First-principles data

[rev-vdW-DF2] Sr2Bi2ICl in P4/nmm: ΔH_f = -1.42 eV per atom
[PBEsol] Bi2HgSe2Cl4 in Pnnm: ΔH_f = -0.75 eV per atom
[r²SCAN] CaYNi2As2 in P63/mmc: ΔH_f = -1.05 eV per atom
[r²SCAN] CaMg2Pt2 in P4/mmm: ΔH_f = -0.82 eV per atom
[r²SCAN+rVV10] Lu4Nb3VO16 in C2: ΔH_f = -3.43 eV per atom
[r²SCANh] InSnF3 in P4mm: ΔH_f = -2.12 eV per atom
[r²SCAN+rVV10] Zn2SbBF4 in P2_12_12_1: ΔH_f = -2.02 eV per atom
[PBE] TiNb2B2 in P4/mbm: ΔH_f = -0.68 eV per atom
[PBEsol] CaPtGe in Pnma: ΔH_f = -0.93 eV per atom
[r²SCAN+rVV10] Na2PtP in Cmcm: ΔH_f = -0.57 eV per atom
[PBE] CdPbBi2 in R-3m: ΔH_f = 0.10 eV per atom
[r²SCAN+rVV10] pseudowollastonite-type BaGeO3: ΔH_f = -2.54 eV per atom